According to PBEsol, a (11-20) slab of In3PAsSb (P3m1) (4.3 Å film) has a CBM depth below vacuum of 3.67 eV. At the PBE+D3 level, the (010) surface of Cd3HgS2Se2 (Cm) (8.6 Å film) shows a CBM depth below vacuum of 4.44 eV. According to r2SCAN, a (10-10) slab of KAlMo2O8 (P-3m1) (9.7 Å film) has a CBM depth below vacuum of 5.96 eV. At the PBE level, the (010) surface of TiSnO4 (Cmmm) (10.1 Å film) shows a CBM depth below vacuum of 5.60 eV. As measured, MgO (Fm-3m) has an electron affinity of 1 eV. At the LDA level, the (001) surface of MgO (Fm-3m) (8.4 Å film) shows a CBM depth below vacuum of 1.37 eV. In the lab, CdTe (F-43m) shows an electron affinity of 4.28 eV (p-type). At the r2SCAN level, a (110) slab of sphalerite-type CdTe (13.8 Å film) shows a CBM depth below vacuum of 3.78 eV. According to rev-vdW-DF2, a sheet of Sn3GeS8 (P2/m) (1 layer) has a CBM depth below vacuum of 5.62 eV. At the LDA level, a (010)-oriented film of HfZrO4 (about 10 Å thick (on the ordered crystal's own axes)) shows a CBM depth below vacuum of 4.05 eV. At the PBEsol+D3(BJ) level, a 2D form of SnGeS2Se2 (P2/m) (1 layer) shows a CBM depth below vacuum of 5.61 eV. In the lab, InSb (cubic, F-43m) shows an electron affinity of 4.59 eV. According to HSE06+D3(BJ), a (10-10) slab of wurtzite InSb (P63mc) (8.0 Å film) has a CBM depth below vacuum of 3.67 eV. At the PBEsol level, a 2D form of HfSSe (remark: doubtful) shows a CBM depth below vacuum of 5.74 eV. At the TPSS level, a (11-20) slab of LiBiO3 (R-3c) (10.9 Å film) shows a CBM depth below vacuum of 7.21 eV. At the HSE06@PBE level, a 2D form of Sb4SSe3Te2 (Cm) (2 layers) (remark: doubtful) shows a CBM depth below vacuum of 5.25 eV. At the PBEsol level, a (11-20) slab of lonsdaleite Ge (10.0 Å film, hydrogen-capped) shows a CBM depth below vacuum of 3.38 eV. At the HSE06 level, a (0001) film of Lu2O3 (about 12 Å thick, with S for the outermost O) shows a CBM depth below vacuum of 4.71 eV. According to HSE03, a sheet of BaPbSn2F8 has a CBM depth below vacuum of 1.48 eV. At the RPBE level, the (100) surface of ZnSnO3 (C2/m) (18.9 Å film) shows a CBM depth below vacuum of 5.26 eV. At the HSE06 level, the (100) surface of HfThSi2O8 (I-4m2) (3.4 Å film) shows a CBM depth below vacuum of 2.82 eV. According to PBEsol, a (010) slab of Ca2SnGe (Amm2) (4.6 Å film) has a CBM depth below vacuum of 2.82 eV. According to HSEsol, the (010) surface of marcasite-type RuSb2 (Pnnm) (16.7 Å film) (remark: doubtful: the step to a band edge, which was taken from another method's bands, may not hold here) has a CBM depth below vacuum of 4.79 eV. At the PBE level, a 2D form of WMoS4 (C2/m) (2 layers) shows a CBM depth below vacuum of 4.11 eV. According to PBEsol, the (110) surface of LiGaSe2 (I-42d) (6.2 Å film) has a CBM depth below vacuum of 3.59 eV. According to PBEsol+D3(BJ), a (111) slab of vacancy-ordered double perovskite Cs2SnCl6 (12.4 Å film) has a CBM depth below vacuum of 3.97 eV. At the PBE0@PBE level, a (0001) slab of β-Ge3N4 (4.6 Å film) shows a CBM depth below vacuum of 5.00 eV.